Calculated properties

AlN with dual cation substitution by Sr (4.17%) and Ti (4.17%) in the layered-hexagonal (h-BN-type) phase, layers held planar, σ = 0, single SQS configuration, Al₄₄Sr₂Ti₂N₄₈ by DFT (LDA) (remark: not checked against measurements) => lattice constant a 3.321 Å, lattice constant c 4.174 Å
layered hexagonal BeO, held flat, fully relaxed cell by DFT-PBEsol => lattice constant a 2.697 Å, lattice constant c 5.057 Å
zinc-blende-type BeO alloyed with Mg at a cation fraction of 41.7%, σ = 0, single SQS configuration, Be₂₈Mg₂₀O₄₈ by DFT-r2SCAN (remark: not checked against measurements) => lattice constant a 4.117 Å
zinc blende GaN with Sr on 4.17% of the cation sites and Sn on 4.17% of the cation sites, stress-free, one quasi-random Ga44Sr2Sn2N48 cell by DFT-PBEsol (remark: not checked against measurements) => lattice constant a 4.558 Å
layered hexagonal (held flat) GaN with Be on 16.7% of the cation sites and Si on 16.7% of the cation sites, stress-free, one quasi-random Ga32Be8Si8N48 cell by DFT-PBEsol (remark: not checked against measurements) => lattice constant a 3.196 Å, lattice constant c 4.667 Å
zinc blende Al₀.₆₇Sc₀.₃₃N with As on 2.08% of the anion sites, σ = 0, single SQS configuration, Al₃₂Sc₁₆N₄₇As by DFT-PBEsol (remark: not checked against measurements) => lattice constant a 4.557 Å
La–Si co-doped polar o-phase HfO₂ (Pca2_1) with La on 12.5% and Si on 6.25% of cation sites, compensated by vacancies on 3.12% of O sites, σ = 0, single SQS configuration, Hf₂₆La₄Si₂O₆₂ by DFT-HSE06 (remark: not checked against measurements) => lattice constant a 5.279 Å, lattice constant b 5.118 Å, lattice constant c 5.143 Å
polar orthorhombic (Pca21) HfO2 with Al on 6.25% of the cation sites, Gd on 6.25% of the cation sites and compensating vacancies on 3.12% of the O sites, stress-free, one quasi-random Hf28Al2Gd2O62 cell by r²SCAN+rVV10 (remark: not checked against measurements; the polar phase is strongly distorted) => lattice constant a 5.196 Å, lattice constant b 5.057 Å, lattice constant c 5.057 Å